compound  case  method  remark  result
dicobalt hexacarbonyl tert-butylacetylene adsorbed on TiN(111), with a full layer of NH in the places of the next N  non-dissociative adsorption, θ = 0.68 nm⁻²  r2SCAN+rVV10  not checked against measurements; an idealized termination  adsorption energy, defined as E(adsorbate/surface) − E(surface) − E(free adsorbate) -1.22 eV
SO₂/CoSi₂(111) adsorption system, bare substrate with Si-Co-Si trilayer termination  non-dissociative adsorption, θ = 0.91 nm⁻²  r2SCAN+rVV10  not checked against measurements  adsorption energy, defined as E(adsorbate/surface) − E(surface) − E(free adsorbate) -2.58 eV
gas-phase ion-pair formation e⁻ + AuMe(C2H4) → AuMe⁻ + C2H4⁺ + e⁻  -  B2GP-PLYP-D3(BJ)//ωB97X-D3(BJ)  not checked against measurements  thermochemical threshold at 0 K 10.95 eV
α-cristobalite SiO₂(101) slab terminated with F at an areal density of 4.9 nm⁻²  etch step (*O)2SiF2 + H2O(g) → (*O)SiF2(OH) + *OH (H2O breaking the Si-O back bond; once the site has reacted with 1 HF), A_cell = 1.63 nm²  rev-vdW-DF2//r2SCAN+rVV10  r2SCAN+rVV10 missed its lab check on barriers; a lower path may exist  ΔE‡ relative to the adsorbed reactants 1.07 eV; ΔETS vs. isolated reactants 0.81 eV; reverse barrier 0.83 eV; overall reaction barrier, taken as the greatest climb from any state to one after it 1.07 eV